First-principles data

Compound; Space group; System; Functional; Remark; Result
the aqueous cleavage of the Mo-N bond of MoO2(OH)-NHMoO2OH (a cluster model of the oxidised surface of a nitride of Mo) by HF with H3O⁺; -; 3 further explicit waters, etchant at 1 mol/L, its parts already together, a path on which the metal first binds the new group; ωB97M-V/C-PCM//B3LYP-D4; "this method missed its lab check; the change with temperature is unreliable; the metal has fewer neighbors than in many solids, so may react far more easily than its film; the metal may hold too few waters; ωB97M-V's barriers on metals are below measured ones; forms with a further bridge, which can be much lower, were left out"; log10 of the reaction rate per bond in 1/s from the Eyring equation at 80 °C with the preassociated etchant complex at 1 M 6.7
β-ZrF4(-111); -; reaction ZrI2* + F* + SiI4(g) → ZrI3* + SiFI3(g) at a top Zr atom (originally bonded to 6 F), 1.80 nm² cell; r²SCAN+rVV10; not checked against measurements; ligand uptake energy (negative = exothermic) 0.04 eV
gallium zinc oxide (amorphous, 1 Ga per 5 Zn); -; "Zn atom (bonded to 4 O; 3.54 Å from the defect) at an O vacancy holding one H (charge +1; as H on metal; the missing O was bonded to 1 Ga and 3 Zn; nearest metals Ga at 1.7 Å, Zn at 2.0 Å, Zn at 2.3 Å, Zn at 2.4 Å and Zn at 3.4 Å)"; LAK on r²SCAN geometries; "such values missed their lab check; a learned potential made the glass"; ⁶⁷Zn C_Q 16.0 MHz
H2 adsorbed on Ru(0001) precovered with 11.8 F per nm²; -; 1.02 nm² cell; rev-vdW-DF2; a rough estimate, and no saddle; penetration energy of the molecule through the preadsorbed layer vs. gas phase 0.25 eV
H-terminated Si(100)-(2×1) with one H per dimer atom; -; reaction Si-H* + GaMe3 → Si-Me* + GaHMe2 (ligand's swap with surface hydrogen), 1.18 nm² cell; r²SCAN+rVV10; its k-points omit Γ, so the gap may be too wide; "calculated band gap of the thin slab before the reaction step (surface states included) 1.69 eV; calculated E_LUMO − E_HOMO of the thin slab in the TS configuration (surface states counted) 1.66 eV; calculated energy gap of the reacted thin slab including surface states once any gaseous product has left 1.68 eV"
Zn on Si's site near the interface of pseudomorphic Si0.75Ge0.25 on Si(001); -; 2.0 Å into the Si from interface 1, at a site bonded to 4 Si, Fermi level at the VBM of Si0.75Ge0.25, against hcp Zn and Si; HISS; "one site in one model; a hybrid's energy for a metal is a doubtful reference; not checked against measurements"; "defect formation energy in charge state 0 2.63 eV; defect formation energy in charge state -1 2.71 eV; defect formation energy in charge state -2 3.27 eV"
monoclinic hafnium oxide; -; nearest-neighbor Ca_Hf–Sn_Hf pair, charge -2, atom: Sn with 6 O at 1.97 to 2.15 Å, part of the defect; r²SCAN ΔSCF; such values missed their lab check, which had only other elements; "ΔEB(Sn 3d) relative to Sn_Hf (q = 0) -0.51 eV; initial-state contribution to the Sn 3d core-level shift relative to substitutional Sn on the Hf site in charge state 0 -0.54 eV; final-state contribution to the Sn 3d core-level shift relative to Sn on the Hf site in charge state 0 0.03 eV"
the reaction Mo(NH2)(PF3)4* → Mo(NH2)(PF3)3* + PF3* on Mo/N-terminated β-Mo2N(001); -; -; optB88-vdW//rev-vdW-DF2; "the same calculation in rev-vdW-DF2 missed its lab check; only an estimate, as no saddle converged"; Ea from the adsorbed reactant 0.08 eV
Y_1 on Pt(100); -; -; r²SCAN+rVV10; -; "shortest distance to an Pt atom at the most stable adsorption site 2.70 Å; zad − z_top(clean) at the lowest-energy site 1.92 Å; Bader charge q in the most favorable site 1.71 e; absolute Hirshfeld spin moment of the adatom at its most stable site 0.00 Bohr magnetons"
sinoite (disilicon dinitride oxide); -; Mn_Si center, charge +1, spin 1, about C1 symmetry, nucleus: N with 1 Mn at 1.75 Å and 2 Si at 1.75 to 1.77 Å, 1.75 Å from the atom with the most spin; r²SCAN on HSE06 geometries; -; "e²Qq/h (¹⁴N) 1.43 MHz; spin density integrated over the atom's Voronoi cell 0.012 electrons"
indium zinc oxide (amorphous, 1 In per 3 Zn); -; "O atom (neighbours Zn at 2.06 Å (which has 4 O), Zn at 2.08 Å (4 O), In at 2.13 Å (4 O), In at 2.17 Å (5 O); 2.64 Å from the defect) at an O vacancy holding one H (charge +1; as H on metal; the missing O was bonded to 1 In and 3 Zn; nearest metals Zn at 1.7 Å, Zn at 2.2 Å, In at 2.2 Å, Zn at 2.5 Å and Zn at 3.2 Å)"; LAK on r²SCAN geometries; "such values missed their lab check; a learned potential made the glass"; "C_Q (e²qQ/h) of ¹⁷O 2.22 MHz; electric-field-gradient (EFG) asymmetry η 0.45"
perovskite SrHfO3 with 2 Nd substituting for Sr and 1 Sr vacancy per 8 formula units; -; lowest arrangement found, stress-free, space group Pm; DD-PBE0 on r²SCAN+rVV10 geometries; "not checked against measurements; 4f levels left out"; calculated bandgap 6.40 eV
θ-TaN(0001), with a full layer of NH in the places of the next N; -; "Mo atom (in ClMoO2; bonded to 2 O and Cl, and to N of the surface) of the adsorbed product of the step N-H* + MoO2Cl2 → N-MoO2Cl* + HCl, coverage 1.12 per nm²"; r²SCAN on r²SCAN+rVV10 geometries; "an idealized termination; the program warned about the relaxation's electronic state; the product may have lower forms"; "Bader effective charge of molybdenum in the ground state 2.42 e; atoms-in-molecules (AIM) charge on Mo with the core vacancy present and its charge counted 2.00 e; extra electrons in the adsorbate's Bader volumes with the core hole relative to the ground state (overestimate of charge transfer) 1.08"
zinc blende AlN with B on 12.5% of the cation sites and La on 12.5% of the cation sites; -; stress-free, one quasi-random Al36B6La6N48 cell; LDA; not checked against measurements; total energy relative to the wurtzite structure 29.2 meV per formula unit
elementary step Ir(CH2CHCH2)3* → Ir(CH2CHCH2)2(CH2CHCH)* + H* on CO-covered Ir(211) with 7.7 preadsorbed CO per nm²; -; 1.82 nm² cell; harmonic transition-state theory on rev-vdW-DF2; "this method missed its lab check on clean surfaces' barriers; any barrier to entering the layer is left out; may be too fast, as any rise to the separated fragments isn't counted"; common logarithm of the reaction probability per surface collision from the gas phase at 300 °C, layer blocking not included 0.0
H-saturated 4H-SiC(000-1) (one H on each topmost C) after 1.0 HCl/nm² of adsorption; -; 0.98 nm² cell; HSE06//r²SCAN+rVV10; "a rebuilt layer, which a real surface needn't reach; on the hexagonally stacked one of this polytype's two terraces; r2SCAN+rVV10 missed its lab check on level shifts"; change in the vacuum level from the unmodified surface, with potentials aligned deep in the slab 0.75 eV
gas-phase reaction Mo(MeCp)(CO)(NO) + SiH3NHSiH3 → MoH(N(SiH3)2)(MeCp)(CO)(NO); -; "second reactant: a molecular model of an imide bridge; surface modeled: silicon nitride"; transition-state theory with Eckart tunneling on PBE0-D3(BJ)//ωB97X-D3(BJ); "not checked against measurements; overstated, as the saddle lies below the reactants; the pair may be trapped as a complex"; "log₁₀[k∞(100 °C)/(cm³ molec⁻¹ s⁻¹)] -11.6; log₁₀[k∞(200 °C)/(cm³ molec⁻¹ s⁻¹)] -12.5; log₁₀[k∞(300 °C)/(cm³ molec⁻¹ s⁻¹)] -13.1; log₁₀[k∞(400 °C)/(cm³ molec⁻¹ s⁻¹)] -13.5"
dangling orbital on arsenic coordinated by two Ga and one Al in the vicinity of the interface that Al2O3 forms with the As-terminated (001) surface of GaAs; -; 1.0 Å into the GaAs from interface 2, the lower As-terminated (001) face of GaAs against Al2O3, total charge 0, reaction: As-H + H2O → As-OH + H2; r²SCAN+rVV10; "one path at one site in one model; more than one step, with one saddle converged; not checked against measurements"; "forward activation energy 2.65 eV; backward barrier 2.88 eV"
amorphous In-Ga-Zn oxide (In:Ga:Zn = 5:1:6); -; "O atom (bonded to 1 In and 3 Zn; 3.11 Å from the defect) at an O vacancy (charge +2; the missing O was bonded to 1 In, 1 Ga and 2 Zn; nearest metals Zn at 1.9 Å, Zn at 2.2 Å, Ga at 2.4 Å, In at 2.6 Å and Zn at 3.1 Å)"; HSE06 on r²SCAN geometries; "such values missed their lab check; a learned potential made the glass"; C_Q (e²qQ/h) of ¹⁷O -2.97 MHz
reaction Ti(N(CH3)2)2Cl2* + SiH3* → Ti(N(CH3)2)2Cl* + SiH3Cl* on Si/Ti-terminated Ti5Si3(0001); -; -; rev-vdW-DF2; "the program warned about an electronic state; the barrier may be too low, as DFT didn't follow the whole path; the barrier may be far too high, as the path may not begin at the reactant's lowest pose"; "r(Ti···Cl) of the scissile bond in the transition structure 3.44 Å; length of the forming Cl-Si bond in the transition state 2.56 Å; ν_imag of the transition state (magnitude, slab frozen) 68 cm-1; Bader charge on the adsorbate in the transition state (net) -1.22 e; ZPE(TS) − ZPE(reactant state) -0.03 eV"
ordered Hf0.5Zr0.5O2; Pc, #7; nearest-neighbor W_Hf–H_i pair, polar orthorhombic phase, Hf and Zr in alternate (001) planes, charge 0, spin 1/2, about C1 symmetry, nucleus: Hf with 7 O at 2.04 to 2.28 Å, 3.82 Å from the atom with the most spin; DD-PBE0 on HSE06 geometries; "hardly checked against measurements for such a metal; the isotropic part lacks core polarization"; "isotropic hyperfine coupling constant of ¹⁷⁷Hf 6.81 MHz; ¹⁷⁷Hf anisotropic hyperfine parameter b (A∥ = a + 2b) 0.48 MHz"
Sc in place of one Ni atom 0.1 Å below the Ni/Si-terminated NiSi(010) surface; -; axes b < a < c, Sc relaxes off the site; RPBE on rescaled rev-vdW-DF2 geometries; "the same calculation in rev-vdW-DF2 missed its lab check on pure metals; metastable, as a structure with a displaced host atom lies lower"; "E_f(Sc_Ni) vs. solid Sc and FM bulk Ni -0.59 eV; ΔE_seg (this site minus the equivalent site at 5.0 Å depth) -2.52 eV"
aqueous oxidation of the Si-H bond of Si-H on the dimer of a nine-atom cage cut from Si(100) and capped with H (a cluster model of silicon) by peracetic acid; -; 3 further explicit waters, etchant at 1 mol/L, one-step oxidation; ωB97M-V/C-PCM//B3LYP-D4; this method missed its lab check; GTS − G_reactants (separated reactants) for forming Si-O and H-O, breaking Si-H and O-O and transferring H, at 25 °C 148.4 kJ mol⁻¹
IGZO (InGaZnO4); P2/m, #10; nearest-neighbor Si_Ga–F_i pair, with its cations ordered, net spin 2 μB at charge +2 and 1 μB at charge +1; HSE06; "the same atoms are lower as another defect; the pair isn't bound at some charges"; "(2+/+) level relative to the valence band maximum 0.16 eV; (2+/+) level's depth below the conduction band minimum 2.86 eV"